r2SCAN meta-GGA run on 4H-silicon carbide [P63mc], Ga incorporated on the Si sublattice complexed with P incorporated on the C sublattice, most stable geometry for each charge state (remark: not checked against measurements) finished: relaxation volume of the defect with charge 0 = 15.5 Å3, strain derivative of the formation energy in charge state 0 under tensile biaxial strain in the (001) plane = -394 meV/%, strain sensitivity of the defect formation energy under [100] uniaxial tensile stress, signed minimum over orientations (q = 0) = -171 meV/%, strain derivative of the defect formation energy for uniaxial stress along [100] (tensile strain positive), charge state 0, maximum over defect orientations = -151 meV/%
HSE06 on r2SCAN geometries run on InAlP2 (P-4m2) at a substitutional Be doping level of 1.4×10²¹/cm³ (12.5% of In positions), non-SOC calculation, ordered alloy host at its undoped r2SCAN lattice constants, periodic neutral impurity array (remark: this method missed its lab check) finished: optical mass for E ∥ c in the rigid-band model of the undoped crystal at matched hole density = 0.690 m_0, conductivity effective mass perpendicular to c for the undoped host with rigid bands at the same hole concentration = 0.656 m_0